Computed values

IrNi3GeSi3 (space group Pm) (+1.5% biaxial strain in the (001) plane) was studied in PET-MAD-S 1.6 (machine-learned potential), where its mean atomic volume equals 13.1 Å3/atom. Within rVV10, orthorhombic Sn2BiNbO6 (space group Pmm2) is found to have a mass density of 6.186 g/cm^3, an average nearest-neighbor distance of 2.078 Å, a lattice parameter a of 3.924 Å, a lattice parameter b of 8.025 Å, a lattice parameter c of 5.416 Å and a mean bond length between the Sn site and its 6 nearest neighbours of 2.570 Å. trigonal ordered In0.5Ga0.5P (space group P3m1) was studied in DFT (PBE), where its lattice parameter a equals 4.053 Å, its lattice parameter c equals 19.92 Å, its mass density equals 4.333 g/cm^3, its average nearest-neighbor distance equals 2.449 Å, its minimum first-shell distance around Ga equals 2.377 Å and its d_max from Ga to its first coordination shell equals 2.454 Å. Within DFT (PBEsol), hexagonal yttrium orthoferrite (space group P6_3/mmc) (+3% biaxial strain in the (0001) plane) (remark: not the ground state) is found to have a magnetic moment of 0.81 μ_B/atom. Within r²SCAN+rVV10, trigonal ordered AlSe0.75S0.25 (space group P3m1) is found to have a bulk modulus B_0 of 32 GPa. Within DFT (PBE), monoclinic MgHg3S3Se (space group Pm) is found to have a mean atomic volume of 26.9 Å3/atom. Ga2AlSb3 (space group Imm2) (at 1.5 GPa) was studied in DFT (PBE), where its mean atomic volume equals 29.2 Å3/atom. Within DFT (PBE), tetragonal TiNbO4 (space group I-4m2) is found to have a N(E_F) of 0.561 states/eV per atom, a spin polarization near the Fermi level of 68.99 % and a maximum local spin moment of 0.363 μ_B. Within DFT (PBE), tetragonal SnGeSeTe (space group P4mm) (remark: doubtful: the gap is so narrow that the bands may be inverted) is found to have a direction-averaged hole mass m_h (harmonic mean) of 0.112 m₀. zinc-blende indium nitride (-1.5% uniaxial strain along [110]) was studied in DFT (PBEsol), where its total energy per atom referenced to zero strain equals 1.647 meV per atom and its longitudinal stress in uniaxial tension (+) or compression (−) equals -2.215 GPa. Sc4In3N7 (space group Cm) was studied in DFT (PBEsol), where its conduction-band effective mass equals 0.71 m₀. Within DFT (PBE), cubic TiPtSi (space group F-43m) (-2.4% biaxial strain in the (001) plane, other dimensions held) is found to have a lowest ω_opt(Γ) (< 0 if imaginary) of 270.4 cm^-1, an orientationally averaged electronic relative permittivity ε_r,∞ of 17.73 and a n_∞ (orientational average) of 4.210. Within r2SCAN meta-GGA, InGaAl2Sb4 (space group P1) (P1 order with 50% unlike pairs) is found to have an E_rel (reference: Cm ordering, 46% unlike pairs) of 0.757 meV per atom. cubic Ba2TiSnO6 (space group Fm-3m) was studied in DFT (PBEsol), where its mass density equals 6.707 g/cm^3, its average nearest-neighbor distance equals 2.164 Å, its lattice parameter a equals 8.103 Å and its mean bond length between the Ba site and its 12 nearest neighbours equals 2.865 Å. cubic nickel monosilicide (space group P2_13) (on the lattice of IrSi) was studied in DFT-LDA, where its electronic DOS in a window of about ±0.2 eV centered on the Fermi energy equals 0.403 states/eV per atom. tetragonal Fe3Pt2 (space group P4/mmm) (spins alternating (110) planes) was studied in DFT (PBEsol), where its magnetic moment equals 0.00 μ_B/atom. hexagonal ordered Co2Ge0.5Si0.5 (space group P-6m2) was studied in DFT (PBEsol), where its E_f equals -0.31 eV per atom. Within DFT (PBEsol), a sheet of W2MoS3Se3 (remark: doubtful) is found to have an ionisation energy of 5.36 eV. Within DFT (PBE), monoclinic Sn4SSeTe2 (space group Pm) is found to have a direction-averaged hole mass m_h (harmonic mean) of 0.290 m₀. trigonal HfMo2CN2 (space group P3m1) was studied in LAK, where its mean atomic volume equals 11.0 Å3/atom. Within DFT-LDA, gallium arsenide (-2% biaxial strain in the (001) plane) is found to have a conduction-band effective mass of 0.04 m₀. In experiments on unstrained GaAs (F-43m), the electron mass is 0.07 m_e (band edge). Within PET-MAD-S 1.6+D3(BJ) (machine-learned potential), trigonal TiSnSe4 (space group P3m1) is found to have a mean atomic volume of 24.3 Å3/atom. tetragonal K3ZnCl5 (space group I4/mcm) was studied in PET-OMat-S (machine-learned potential), where its mean atomic volume equals 29.5 Å3/atom. trigonal ZnGe2SnO5 (space group P3m1) was studied in rev-vdW-DF2, where its mass density equals 5.053 g/cm^3, its average nearest-neighbor distance equals 2.034 Å, its lattice parameter a equals 3.207 Å, its lattice parameter c equals 15.10 Å and its mean bond length between the Sn site and its 6 nearest neighbours equals 2.117 Å. rhombohedral In4AlN3P2 (space group R3m) was studied in LAK, where its electronic DOS in a window of about ±0.2 eV centered on the Fermi energy equals 0.068 states/eV per atom. Within MACE-MPA-0 (machine-learned potential), monoclinic Cu4In3ScO8 (space group P2/m) (remark: without LO-TO splitting) is found to have a highest-frequency Γ mode without LO–TO splitting of 659 cm^-1. In4Al2B2Sb3As5 (space group P1) was studied in r2SCAN meta-GGA, where its relative energy vs. Amm2 ordering equals 23.27 meV per atom. Within DFT-LDA, tetragonal LaOBiTe2 (space group P4/nmm) is found to have a direction-averaged hole mass m_h (harmonic mean) of 0.617 m₀. cubic CdAs (space group Fm-3m) was studied in PET-MAD-S 1.6 (machine-learned potential), where its E_f equals 0.07 eV per atom. tetragonal Al3PAs2 (space group I-4m2) was studied in SCAN (remark: doubtful: it includes the strain energy of another functional's geometry), where its E_f equals -0.65 eV per atom. Within vdW-DF-C09, CaCu5-type LaCu5 is found to have a mean atomic volume of 15.1 Å3/atom. orthorhombic TiMn5Sn2 (space group Amm2) (+3% biaxial strain in the (100) plane) was studied in PET-OMat-S (machine-learned potential), where its mean atomic volume equals 15.4 Å3/atom.